First-principles data

With DFT (r2SCAN), we obtain for VWMo (I4mm) a maximum phonon energy of 39 meV.
Calculations on monoclinic BaCr(PO₄)₂ (#12) (T = 600 K) with r2SCAN+U yield a median free path of the heat carriers of 1.9 nm, a median speed of heat-carrying phonons of 2.7 km/s and a median phonon lifetime (heat-carrying modes) of 0.78 ps.
Calculations on tetragonal ordered Sr₀.₇₅Ca₀.₂₅S (#123) (T = 300 K) with r2SCAN+rVV10 yield an a-axis lattice thermal conductivity of 10 W/(m·K), a κph ∥ b of 10 W/(m·K) and a c-axis phonon thermal conductivity kph of 7.1 W/(m·K).
With DFT-PBEsol, we obtain for hcp Ni (P63/mmc) a 300 K current-weighted mean free path of conduction electrons of 57 nm and a current spin polarization (majority spin positive) of 85 %.
Calculations on monoclinic ScV(PO₄)₂ (#12) (T = 300 K) with r2SCAN+U yield a phonon frequency at 50% of cumulative κ_lat (grain size 100 nm) of 123 cm-1 and a phonon frequency at 90% of cumulative κ_lat (grain size 100 nm) of 283 cm-1.
With DFT (r2SCAN), we obtain for rhombohedral MnAlCr₂Se₆ (#146) (T = 600 K) (remark: metallic, and in good metals electrons carry most of the heat; the lattice part leaves out scattering by electrons, so may be too high) a lattice component of thermal conductivity (κl) of 2.3 W/(m·K), a monoisotopic lattice thermal conductivity of 2.3 W/(m·K), a phonon thermal conductivity for a grain size of 100 nm of 1.9 W/(m·K), a phonon thermal diffusivity Dph of 1.2 mm²/s, a constant-volume volumetric heat capacity ρc_v of 1.99 MJ/(m³ K) and a heat-capacity-weighted anharmonic phonon linewidth as a percentage of frequency of 3.7.
With DFT (r2SCAN), we obtain for Zn3O(SO4)2 (P21/m) a minimum sulfur–oxygen bond distance d_min of 1.46 Å and a minimum zinc–oxygen bond distance d_min of 1.91 Å.
With DFT (r2SCAN), we obtain for tetragonal rubidium uranate (#139) a wavenumber of the highest-lying longitudinal polar phonon of 766 cm-1.
With DFT (r2SCAN), we obtain for PdGeF6 (R-3) (at 600 K) a phonon frequency below which 50% of the heat is carried of 45 cm-1 and a phonon frequency below which 90% of the heat is carried of 105 cm-1.
Calculations on hexagonal trivanadium tetrasulfide (#176) (T = 300 K) with DFT (r2SCAN) yield a κL along a in a single 100 nm grain of 2.5 W/(m·K), a b-axis lattice thermal conductivity of a single 100 nm grain of 2.5 W/(m·K) and a κL ∥ c (within one 100 nm grain) of 6.2 W/(m·K).
With r2SCAN+rVV10, we obtain for orthorhombic Pb₆LaO₇Br (#63) an averaged Pb self-IFC of 155 N/m, an averaged La self-IFC of 145 N/m, an averaged O self-IFC of 129 N/m and an averaged Br self-IFC of 27 N/m.
Calculations on holes in orthorhombic Ba₅In₄Te₄S₇ (#44) with r2SCAN+SOC yield a 600 K Seebeck coefficient when doped to 1e+18 carriers per cubic centimeter of 542 μV K⁻¹, a 600 K Seebeck coefficient when doped to 1e+19 carriers per cubic centimeter of 344 μV K⁻¹, a 600 K Seebeck coefficient when doped to 1e+20 carriers per cubic centimeter of 151 μV K⁻¹ and a 600 K Seebeck coefficient when doped to 1e+21 carriers per cubic centimeter of 36 μV K⁻¹.